{"formula": "SrAs (112̄0) surface", "sg": "P6̄m2", "case": "9.6 Å thick film", "xc": "r2SCAN", "average nearest-neighbour interatomic distance [Å]": 2.772, "film thickness t from the outermost nuclear positions [Å]": 7.122, "shortest nearest-neighbor distance [Å]": 2.481}
{"formula": "Co₄PtAl₅ (110) surface", "sg": "P4/mmm", "case": "5.9 Å thick film", "xc": "PBEsol", "average nearest-neighbour interatomic distance [Å]": 2.451, "film thickness t from the outermost nuclear positions [Å]": 4.306, "shortest nearest-neighbor distance [Å]": 2.397}
{"formula": "Hf₆In₂N (101̄0) surface", "sg": "P3̄m1", "case": "10.8 Å thick film", "xc": "r2SCAN", "average nearest-neighbour interatomic distance [Å]": 2.415, "film thickness t from the outermost nuclear positions [Å]": 9.103, "shortest nearest-neighbor distance [Å]": 2.150}
{"formula": "La₃Ag₃In (001) surface", "sg": "P1̄", "case": "14.6 Å thick film", "xc": "r2SCAN", "average nearest-neighbour interatomic distance [Å]": 2.964, "film thickness t from the outermost nuclear positions [Å]": 12.43, "shortest nearest-neighbor distance [Å]": 2.762}
{"formula": "K₂N₂Cl (010) surface", "sg": "C2/m", "case": "6.3 Å thick film", "xc": "r2SCAN", "average nearest-neighbour interatomic distance [Å]": 2.183, "film thickness t from the outermost nuclear positions [Å]": 4.519, "shortest nearest-neighbor distance [Å]": 1.145}
{"formula": "LiLaGe₂ (001) surface", "sg": "Pnma", "case": "21.5 Å thick film", "xc": "r2SCAN", "average nearest-neighbour interatomic distance [Å]": 2.703, "film thickness t from the outermost nuclear positions [Å]": 20.50, "shortest nearest-neighbor distance [Å]": 2.529}
{"formula": "Ti2Nb3Ru5", "sg": "C2/m", "case": "(100) surface, 19.4 Å film", "xc": "r2SCAN", "average nearest-neighbour interatomic distance [Å]": 2.587, "film thickness t from the outermost nuclear positions [Å]": 18.00, "shortest nearest-neighbor distance [Å]": 2.466}
{"formula": "La₂NiAl₄Ge₂ (101) surface", "sg": "I4/mmm", "case": "12.4 Å thick film", "xc": "r2SCAN", "average nearest-neighbour interatomic distance [Å]": 2.639, "film thickness t from the outermost nuclear positions [Å]": 11.51, "shortest nearest-neighbor distance [Å]": 2.352}